Simulation summary

crystal & symmetry & method & interband imaginary permittivity ε″ at 0.5 eV & interband imaginary permittivity ε″ at 0.75 eV & interband imaginary permittivity ε″ at 1 eV & interband imaginary permittivity ε″ at 1.25 eV & interband imaginary permittivity ε″ at 1.5 eV & interband imaginary permittivity ε″ at 2 eV \\
\hline
monoclinic Pt4Ni3V2 & C2/m & r²SCAN & 79 & 60 & 54 & 56 & 52 & 63 \\